Computed values

a-In–Ga–Zn–O with cation ratio In:Ga:Zn = 2:1:3, metal with the most spin at an O vacancy holding one H (charge 0; with one electron trapped on metals)
functional: r²SCAN
remark: not checked against measurements; a learned potential made the glass; this method's Ga and In couplings were 30 to 70% too small in two measured radicals; the isotropic part lacks core polarization; such forms are almost never the stable ones; most sites may ionize in a larger cell
isotropic ¹¹⁵In hyperfine coupling (mean over 4 sites where that is In): 2929 MHz
A_iso(¹¹⁵In) (min. of 4 sites where that metal is In): 1632 MHz
highest ¹¹⁵In Fermi contact hyperfine coupling over 4 sites where the metal in question is In: 5056 MHz
scatter (1σ) of the isotropic ¹¹⁵In hyperfine coupling (over 4 sites where that is In): 1508 MHz